Calculated properties

| compound | system | theory | remark | result |
|---|---|---|---|---|
| Si₂H₆(ad) → 2 SiH₃(ad) on Mo(110) (N(CH₃)₂ precoverage: 4.5 nm⁻²) | A = 1.12 nm² | harmonic transition-state theory on rev-vdW-DF2 | this method missed its lab check on clean surfaces' barriers; it may split as it lands; only an estimate, as no saddle converged | log10 of the forward rate constant in s⁻¹ at 200 °C 1.0; log10 of the forward rate constant in s⁻¹ at 300 °C 2.4; log10 of the forward rate constant in s⁻¹ at 400 °C 3.5 |
| RuHOF₃* + H* → RuOF₃* + H₂* step on the (0001) surface of Ru | - | harmonic transition-state theory on rev-vdW-DF2 | this method missed its lab check on barriers; further bonds break past the saddle | log10 of the forward rate constant in site⁻¹ s⁻¹ at 200 °C and unit coverages 5.3; log10 of the forward rate constant in site⁻¹ s⁻¹ at 300 °C and unit coverages 6.9; log10 of the forward rate constant in site⁻¹ s⁻¹ at 400 °C and unit coverages 8.1; log10(k_rev/s⁻¹) at 300 °C, per site at unit coverages 8.6 |